{"compound": "[Bi(C2H3O2)2(H2O)5]+ in water", "system": "tricapped trigonal prismatic, singlet, ligand bound by 4 carboxyl O; ligand, in any protonation state: acetate", "method": "B3LYP-D4/C-PCM with 12 explicit outer waters", "dav(Bi–O_carboxyl) [Å]": 2.539, "mean Bi–O(aqua) distance [Å]": 2.623, "number of H-bonds donated by the solute to the outer waters": 10, "number of hydrogen bonds accepted from outer-sphere water molecules": 7}
{"compound": "adsorbate-free Mo(110) surface", "system": "ordered monolayer of the thiol C11H25NS (R-SH → RS* + ½ H2, R = 11-aminoundecyl), 4.09 molecules per nm², 2 per cell", "method": "r2SCAN+rVV10 on rev-vdW-DF2 geometries", "remark": "this kind of calculation missed its lab check; such changes were mostly too negative", "work function difference (coated minus uncoated) [eV]": -2.52}
{"compound": "single In atom on freestanding pristine monolayer InSe", "method": "HSE06+rVV10 on r2SCAN+rVV10 geometries", "remark": "the same calculation in r2SCAN+rVV10 missed its lab check; may not be converged", "ΔETS for atom permeation, referenced to the gas-phase atom [eV]": 0.45}
{"compound": "reaction Ni(CH3CH(CH2)CH3)Cl* + H* → NiCl* + CH3CH(CH3)CH3* on Al-terminated NiAl(100)", "method": "rev-vdW-DF2", "breaking Ni-C bond distance at the TS [Å]": 2.07, "r(C···H) of the newly forming bond in the transition structure [Å]": 1.62, "transition-state imaginary-mode wavenumber with immobile slab atoms, sign dropped [cm⁻¹]": 902, "net Bader charge on the adsorbate in the activated complex [e]": -2.08, "zero-point energy correction to the forward activation energy [eV]": 0.05}
{"compound": "layered hexagonal AlN alloyed with Fe (16.7% of the cation sublattice), flat layers imposed", "system": "stress-free, one quasi-random Al40Fe8N48 cell", "method": "r2SCAN", "remark": "not checked against measurements; an electronic state is unsure", "a-axis lattice constant [Å]": 3.321, "unit-cell edge c [Å]": 4.164}
{"compound": "reaction Ni(iPr-dad)2(g) + 1/2 Si2Cl6(g) + 7/2 H2(g) → NiSi(s) + 4 CH3CCH(g) + 2 C2H4(g) + 3 HCl(g) + 4 NH3(g)", "system": "iPr-dad: 1,4-diisopropyl-1,4-diazabutadiene", "method": "r2SCAN+rVV10//rev-vdW-DF2", "remark": "this method missed its lab check, putting depositions too far uphill", "electronic contribution to the reaction energy [eV]": 9.90, "Gibbs reaction energy at 200 °C, all gases at 1 bar each [eV]": 2.72, "Gibbs reaction energy at 300 °C, all gases at 1 bar each [eV]": 1.29, "Gibbs reaction energy at 400 °C, all gases at 1 bar each [eV]": -0.11}
{"compound": "Si(100)-(2×1) with the dangling bond of each dimer atom saturated by H", "system": "band of the umbrella of CH3 bonded to N (2 modes per cell) at the reacting site after the step Si-H* + Mo(NtBu)2(NMe2)2 → Si-Mo(NtBu)2(NMe2)* + HNMe2, 1.2 nm² cell", "method": "PBEsol", "remark": "the product may have lower forms", "harmonic band position averaged over modes with intensities as weights [cm⁻¹]": 1357}
{"compound": "the aqueous conversion of [Ba(C2H5O7P2)(H2O)6]⁻ (distorted dodecahedral, singlet, ligand bound by 2 phosphoryl O, protonated at alcohol O and phosphoryl O) to [Ba(C2H5O7P2)(H2O)5]⁻ (dodecahedral, singlet, ligand bound by 3 phosphoryl O, protonated at alcohol O and phosphoryl O)", "system": "balanced by liquid water; ligand, in any protonation state: 1-hydroxyethane-1,1-diphosphonate", "method": "PBE0-D3(BJ)/SMD//B3LYP-D4 with no outer waters", "remark": "not checked against measurements", "ΔG° at 25 °C [kJ/mol]": -6.7}
{"compound": "adsorbate-free AlN(10-10)", "system": "etch step SF6(g) → 3 F (each on 1 Al) + SF3 (on 1 N) (SF6 breaking its S-F bond), 0.93 nm² cell", "method": "HSE06-D3(BJ)//r2SCAN+rVV10", "remark": "its electronic state is in doubt", "calculated E_gap (thin slab, incl. surface states, TS) [eV]": 0.87}
{"compound": "theta-Al2O3", "space_group": "C2/m, No. 12", "system": "nitrogen-hafnium pair (N(O)–Hf(Al)), in its lowest form at each charge", "method": "HSE06", "remark": "not checked against measurements", "ΔE^f (q = 0, hydrostatic, ΔV/V0 = -1.5%) [meV]": 252, "ΔE^f (q = 0, hydrostatic, ΔV/V0 = +1.5%) [meV]": -246, "ΔE_form (-2% biaxial strain, (001) plane, q = 0) [meV]": 563, "ΔE_form (+2% biaxial strain, (001) plane, q = 0) [meV]": -538, "formation energy change ΔE_form of the defect in charge state 0 (uniaxial stress ∥ [100], -1% strain) [meV]": 81, "formation energy change ΔE_form of the defect in charge state 0 (uniaxial stress ∥ [100], +1% strain) [meV]": -81}
{"compound": "free-standing brookite TiO2(210) slab with 4 cation layers", "system": "indexed on a 9.2 × 5.4 × 5.1 Å cell, with 4 HF taken up on each face per 73 Å² cell", "method": "one-shot HSE06 on r2SCAN+rVV10 orbitals and geometries", "remark": "not checked against measurements; these methods wrongly put other TiO2 phases below rutile", "0 K formation energy E_f relative to bulk rutile (P42/mnm) and HF(g) [meV per cation]": -178.8, "bulk energy of the corresponding polymorph with respect to rutile (P42/mnm) [meV per cation]": -42.7}
{"compound": "pristine p(2×2)-reconstructed Si0.5Ge0.5(100) slab with tilted dimers after H adsorption at 8.2 per nm²", "system": "1.23 nm² cell", "method": "r2SCAN+rVV10", "remark": "a rebuilt layer, which a real surface needn't reach; one random arrangement of the alloy; this method missed its lab check on level shifts", "change in the vacuum level from the unmodified surface, with potentials aligned deep in the slab [eV]": -0.31}
{"compound": "the reaction Ru(cyclo[CH2CHCHCHCHCH])* → Ru* + cyclo[CH2CHCHCHCHCH]* on Ru(10-15) precovered with 11.8 O per nm²", "system": "1.35 nm² cell", "method": "harmonic transition-state theory on RPBE//rev-vdW-DF2", "remark": "the layer rearranges into a higher form than its reference, and a lower one may exist; an adsorbed state may be short-lived; the barrier may be too high, as the path starts above the reactants' lowest state; the search may have missed a lower arrangement of the layer; a lower path may have been missed; only an estimate, as no saddle converged", "log10(k_rev/s⁻¹) at 300 °C, per site at unit coverages": -0.8}
{"compound": "Si dangling bond (backed by three O) with added SH near the interface of nitrided SiO2 on Si(001)", "system": "5.9 Å into the amorphous SiO2 from interface 1", "method": "HISS", "remark": "one site in one model; the site was built around H, so may be tight; a lower structure may be missing; not checked against measurements", "dissociation energy into the defect plus a free SH radical (positive if bound), charge 0 conserved [eV]": 2.37, "SH removal energy to a free SH radical with EF at the silicon valence-band maximum [eV]": 1.99, "SH-radical binding energy, positive if bound, Fermi level at the gap center of Si [eV]": 2.37, "binding energy relative to an isolated SH radical (positive if bound), EF at the Si conduction-band minimum [eV]": 2.37}
{"compound": "Ge(111), with one H on each top Ge atom", "system": "etch step (*Ge)GeF3 + HF(g) + NH3(g) → *GeH + GeF4(g) + NH3(g) (HF breaking the last Ge-Ge back bond, with NH3 as the proton's relay; once the site has reacted with 2 HF), 1.25 nm² cell", "method": "r2SCAN+rVV10", "zero-point contribution to the pre-reaction co-adsorption energy of the two molecules [eV]": 0.16}
{"compound": "Ti substituting for W at the coincidence interface of tetragonal WSi2(110) with Ti-terminated TiN(111)", "system": "one solute atom per 0.71 nm², matched at 4:9 surface cells, rotated by 0.2°, TiN strained by 1.2% and 0.4%", "method": "PBEsol", "remark": "the same calculation in r2SCAN missed its lab check; an idealized interface, with no sites tried inside the TiN; the conductor would break within itself first", "ΔW_sep per solute atom (Rice-Wang), solute on the WSi2 fracture surface, negative for embrittlement [eV]": -0.52}